DFT results

Crystal & Space group & System & Method & Remark & Result \\
\hline
Ga2Se2Te & I4_1md, #109 & arsenic substitutional on selenium (As_{Se}), sublattice concentration 1/12 & HSE06 hybrid DFT & - & calculated largest gap near E_F 1.964 eV; calculated E_gap (HOMO-LUMO) 0.000 eV \\
Al5CoCu4 & C2/m, #12 & (010) face, 4.0 Å slab & HSE06 hybrid DFT & - & net magnetic moment μ 0.14 μ_B/atom \\
FeNbTa2Zr2 & C2/m, #12 & - & DFT (PBEsol) & - & heat of formation -0.10 eV/atom \\
MoSe4Te4W3 & P-6m2, #187 & antimony substitutional on molybdenum (Sb_{Mo}), sublattice concentration 1/4 & r2SCAN meta-GGA & doubtful: it includes the strain energy of another functional's geometry & substitutional energy 3.79 eV \\
Ba7Al10 & R-3m & neutral Ba vacancy (13-fold site), 34-atom cell, Ba-rich & r2SCAN meta-GGA & - & formation energy 1.89 eV \\
BaLa2O2 & I4/mmm, #139 & (101) face, 8.1 Å slab & WC & - & surface energy γ 0.74 J/m^2 \\
Pd2Si2Zr & Cmc2_1, #36 & neutral silicon-site vacancy (V_{Si}) (5-fold site), simulation box of 30 atoms & r2SCAN meta-GGA & - & average nearest-neighbor outward relaxation at the defect site -0.120 Å; largest displacement of a host atom 0.346 Å \\
GaSc3Zn2 & P4/mmm, #123 & (110) face, 4.7 Å slab & r²SCAN+SOC & - & calculated bandgap 0.00 eV \\
Cu3Ge4PtSr2 & C222, #21 & aluminum substitutional on germanium (Al_{Ge}) (site 3 of 3), sublattice concentration 1/12 & r2SCAN meta-GGA & - & substitutional energy 0.08 eV \\
HfMo6Ta5 & Immm, #71 & - & r2SCAN meta-GGA & - & unit-cell parameter a 4.566 Å; lattice constant b 6.461 Å; c-axis lattice parameter 13.71 Å \\
GeP & R3m, #160 & sheet, 1L nanosheet & PBEsol+D3 & doubtful: it includes the strain energy of another functional's geometry & heat of formation 0.07 eV/atom \\
C2TiV2 & - & (11-20) film, thickness t ≈ 7 Å (ordered-cell indices) & DFT (PBEsol) & - & E_vac − E_F 3.67 eV \\